Crystal & Space group & System & Functional & Result \\
\hline
rhombohedral Si$_8$Ge$_7$S & R3m & far configuration & PBEsol & calculated gap between filled and empty levels 0.000 eV \\
Li2Mg & Cmcm & (100) surface, 4.9 Å film & PBE & work function 2.8 eV \\